Calculated properties

## Ru2NiAl3 (#65), under +0.75% of biaxial strain in the (001) plane
DFT (r2SCAN) results
remark: doubtful
electronic DOS in a window of about ±0.4 eV centered on the Fermi energy: 0.285 states/eV per atom

## Mo2SeS3 (Cm), sheet, 2 layers
PBE+D3(BJ) results
mean nearest-neighbour distance: 2.420 Å
thickness d from the bottommost to the topmost atom: 9.456 Å
avg. interlayer spacing: 6.165 Å

## HfZr5N6 (#12)
DFT (PBE) results
closest atom–atom distance: 2.249 Å

## rucklidgeite (PbBi2Te4)
optB86b-vdW results
harmonic average of the effective mass of holes over crystal directions: 0.186 m_e

## ScInN2 (#59)
MACE-MPA-0+D3(BJ) (machine-learned potential) results
cell volume per atom: 11.9 Å³/atom

## InAlPSb (#156), Sn_In center, 1 in 9
DFT (PBE) results
substitutional energy: 0.64 eV

## germanium phosphide (#12), two-dimensional crystal, 2 layers
PBE+D3(BJ) results
mean nearest-neighbour distance: 2.360 Å
thickness d from the bottommost to the topmost atom: 10.96 Å
avg. interlayer spacing: 6.030 Å

## AgBP2S6 (#5), two-dimensional crystal, 3 layers
rVV10 results
EA: 4.69 eV

## NiCu, (001) film, about 8 Å thick ({311} on the underlying cubic axes), with Ag for the outermost Cu
DFT (LDA) results
E_vac − E_F: 4.74 eV

## (0001) β-germanium nitride surface (#176), 4.6 Å film
DFT (PBEsol) results
γ_surf: 2.23 J m-2

## (1 1 0) SrCaOsH6 surface (#216), 10.4 Å film
PW91 results
E_vac − E_VBM: 3.97 eV

## thallium(I) oxide (#166), two-dimensional crystal, 1 layer
r²SCAN+rVV10 results
E_vac − E_VBM: 5.05 eV

## Mg2Ti3O8 (#186), V_Mg⁰ center (6-fold site), 26-atom cell
DFT (PBE) results
net μ_spin per cell: 2.001 μ_B
maximum atom-resolved spin moment: 0.176 μ_B

## In3Al2P2As3 (Cm)
SevenNet-l3i5 (machine-learned potential) results
cell volume per atom: 25.9 Å³/atom

## tungsten mononitride (#194)
optB88-vdW results
electronic DOS in a window of about ±0.4 eV centered on the Fermi energy: 0.351 states/eV per atom

## CoNiSi4 (#166), Cu_Ni center, 1 in 4
MACE-MPA-0 (machine-learned potential) results
substitutional energy: 2.04 eV

## (10-10) Ge3Si surface (#186), 13.6 Å film, hydrogen-capped
WC results
E_vac − E_VBM: 4.28 eV

## (11-20) BAlNP surface (#160), 4.7 Å film
WC results
remark: doubtful: it includes the strain energy of another functional's geometry
γ_surf: 1.70 J m-2

## (11-20) Cd3ZnS2Se2 surface (#160), 6.2 Å film
PBE+D3 results
computed band gap E_g: 2.00 eV

## SrCuSb (#194), V_Cu⁰ center, 24-atom cell, from the pure elements
DFT (PBEsol) results
defect formation energy: 0.28 eV

## orthorhombic MgSiN2 (Pna21), neutral Si vacancy, 32-atom cell, from the pure elements
DFT (PBEsol) results
defect formation energy: 12.10 eV

## (1 0 0) Mg3F2Br4 surface (#139), 7.7 Å film
WC results
remark: doubtful: it includes the strain energy of another functional's geometry
γ_surf: 0.13 J m-2

## MnV (#221), Ag_V center, 1 in 16
DFT (PBEsol) results
electronic DOS in a window of about ±0.4 eV centered on the Fermi energy: 0.650 states/eV per atom

## Y6Sc6In3Si2N13 (Cm), close pair
DFT (LDA) results
remark: doubtful: it includes the strain energy of another functional's geometry
energy change ΔE on forming the pair from isolated defects: -3.338 eV

## Zr2Ti3N5 (R-3m), P substituting for N (site 3 of 3), 6.67% P
DFT (LDA) results
electronic DOS in a window of about ±0.4 eV centered on the Fermi energy: 0.385 states/eV per atom

## (0001) C40 tantalum disilicide surface (#181), 6.6 Å film
PET-OMAD-S (machine-learned potential) results
γ_surf: 2.28 J m-2

## α-MgCl2 (R-3m), sheet, 1 layer
HSE06@PBE results
E_vac − E_VBM: 9.20 eV

## TiGePTe2 (#160), two-dimensional crystal, 1 layer
PET-OMat-S (machine-learned potential) results
remark: doubtful: it includes the strain energy of another functional's geometry
ΔE_f: -0.32 eV atom⁻¹

## (0 0 1) SnSTe surface (#216), 16.9 Å film
DFT (PBEsol) results
E_vac − E_F: 5.05 eV

## thallium bismuth selenide (#166), Mg_Bi center, 1 in 7
DFT (PBEsol) results
cell parameter a: 4.203 Å
unit-cell edge length c: 22.01 Å
average of the 6 shortest interatomic distances from the doping site: 2.809 Å
change in average atomic volume: -3.113 %

## alpha-arsenic, Te_As center, 1 in 32
DFT (PBEsol) results
cell parameter a: 3.793 Å
unit-cell edge length c: 10.25 Å
average of the 3 shortest interatomic distances from the doping site: 2.799 Å
change in average atomic volume: 1.635 %

## (1 0 1) L10 NiFe surface, 10.3 Å film
DFT (PBEsol) results
total magnetic moment per atom: 1.68 μB/atom